an optimally tuned hybrid (PBE-based) run on BaPtH3 [C2/c, no. 15] finished: tuned percentage of short-range HF exchange = 22.5 %, mean-square spread of the Wannier orbital chosen for optimal tuning = 1.71 Å²
r2SCAN run on CaAlTiN3 [Cc], temperature: 300 finished: lattice thermal conductivity along the most conductive direction at 300 K (BTE, r2SCAN) = 18.23 W/m·K, directionally averaged lattice thermal conductivity κl at 300 K for a monoisotopic composition (Peierls–Boltzmann equation, r2SCAN) = 16.34 W/m·K, four-phonon (4ph) share of scattering among the phonons responsible for heat transport at 300 K from the Peierls–Boltzmann equation in r2SCAN = 3.6 %, phonon mean free path at 50% cumulative lattice thermal conductivity at 300 K (BTE, r2SCAN) = 90.9 nm, lattice contribution to the thermal conductivity along a at 300 K (Boltzmann transport, r2SCAN functional) = 14.79 W/m·K, component of the lattice thermal conductivity tensor along b at 300 K (DFT-r2SCAN, BTE) = 15.50 W/m·K
phonons at Γ and the response to a field (r²SCAN) run on Ag2ZnTiSe4 [I-42m, no. 121], temperature: 600, bands: hse06, carriers: holes, doping: 19 finished: static dielectric constant used in AMSET = 12.5, ħω_po = 21 meV
r2SCAN run on Tb3Al [P6_3/mmc, no. 194] finished: bulk modulus B0 = 53 GPa
PBEsol run on Nb6InSb (100) surface [Pm-3, no. 200] finished: surface formation energy = 2.16 J m⁻²
HSEsol run on Rh2GeSiTe2 [P21] finished: atomic volume = 18.8 Å^3/atom
r²SCAN+rVV10 run on monoclinic As2Se3 [P21/c] finished: volumetric mass density = 4.91 g cm⁻³, ΔE vs. competing phases = -34 meV/atom, cohesive energy of the solid = 2.98 eV per atom [expt.: density 4.85 g/cm³ (monoclinic, single crystal, 293 K); As2Se3 (phase not stated): cohesive energy 2.93 eV per atom (heats of formation)]
r2SCAN run on InF3 [R-3c, no. 167] finished: magnetic moment = 0.00 μB per atom